First-principles data

PBEsol run on bcc Cu finished: N(E) within ~0.2 eV of E_F = 0.297 states/eV per atom, average electron speed at the Fermi level = 11.14 10⁵ m/s
r2SCAN run on GaTaSe4 [P2/m], +3% uniaxial strain along [001] finished: N(E) within ~0.2 eV of E_F = 0.253 states/eV per atom